DFT results

Compound; Symmetry; Case; Method; Remark; Isotropic hyperfine parameter a for ²⁷Al [MHz]; ²⁷Al dipolar hyperfine coupling b (A∥ = a_iso + 2b) [MHz]
aluminum nitride; -; nickel substitutional on aluminum, charge -1, spin 1, about Cs symmetry, nucleus: Al with 4 N at 1.86 to 1.90 Å, 3.04 Å from the atom with the most spin; HSE; the isotropic part lacks core polarization; 3.00; 0.69
alpha-Al2O3; R-3c; Mo on Al's site, charge 0, spin 3/2, about C3 symmetry, nucleus: Al with 6 O at 1.84 to 1.97 Å, 2.84 Å from the atom with the most spin, mean of 3 alike; PBEsol on HSE06 geometries; the isotropic part lacks core polarization; 4.64; 0.73